Computed values

amorphous HfO₂ surface bearing 6.7 OH groups per nm², reaction HfCl4 → HfCl3* + Cl* at a full inhibitor layer of methanethiol (bound by MeSH + OH* → CH3S* + H2O; 3.3 per nm²), supercell area 1.19 nm², p_gas = 10 Pa; transition-state theory on HSE06-D3(BJ)//r2SCAN+rVV10 (remark: not checked against measurements; from a constrained structure, not a true saddle; one patch of a glass that a learned potential made; the constraint may raise the top; the product can fall back, so it assumes a further step that takes 1 s; with estimated vibrations); log10 of the site-normalized net reaction rate in s⁻¹ at 150 °C, with competing channels neglected -0.3; log10 of the site-normalized net reaction rate in s⁻¹ at 250 °C, with competing channels neglected -0.2; log10 of the site-normalized net reaction rate in s⁻¹ at 350 °C, with competing channels neglected -0.3